Calculated properties

[ωB97X-D3(BJ)] metathesis reaction ZrF₄ + SiH₂I₂ → ZrF₃I + SiH₂FI in the gas phase: r(Zr–I) for the bond formed in the first product = 2.68 Å, Mayer bond order of the new Zr-I bond in the first product = 1.08, Hirshfeld atomic charge of zirconium in product 1 = 0.88 e, Si–F internuclear separation for the new bond in the second-listed product = 1.60 Å, Mayer bond order (MBO) of the newly formed Si–F bond in the second product = 1.11, charge on the silicon centre in the second product by Hirshfeld partitioning = 0.39 e